Computed values

Q: What does HSE06 + spin-orbit coupling give for the junction between GaAs and Hg$_{x}$Zn$_{1-x}$S (x = 0.5) grown on GaAs(110)?
A: The valence band offset (GaAs relative to Hg$_{0.5}$Zn$_{0.5}$S) is 1.021 eV, the theoretical bandgap of GaAs is 1.304 eV and the theoretical bandgap of Hg$_{0.5}$Zn$_{0.5}$S is 1.574 eV.

Task: estimate the HSE06 + spin-orbit coupling result for the junction between ZnTe and InAs$_{1-x}$P$_{x}$ (x = 0.3125) grown on GaSb(110).
Answer: valence band offset (ZnTe relative to InAs$_{0.6875}$P$_{0.3125}$) -0.036 eV, theoretical bandgap of ZnTe 1.953 eV and theoretical bandgap of InAs$_{0.6875}$P$_{0.3125}$ 0.421 eV